Calculated properties

- perovskite-type SrTiO₃/SrSnO₃ superlattice with (111) interfaces, periodic 3/1 stack of cation planes, vanishing stress tensor, sp. gr. C2/m: HSE06 on r²SCAN+rVV10 geometries (remark: not checked against measurements) computed VBM–CBM gap 4.0 eV
- Yb-doped wurtzite GaN with Yb on 33.3% of cation sites, stress-free, Ga₃₂Yb₁₆N₄₈ SQS supercell, one configuration: r²SCAN+rVV10 average Bader charge per Ga atom 1.63 e, average Bader charge per Yb atom 1.93 e, average Bader charge per N atom -1.73 e